DFT results

When aluminium vanadate (AlVO4) in Cmcm, No. 63 is calculated with LDA, the formation enthalpy is -2.98 eV atom⁻¹.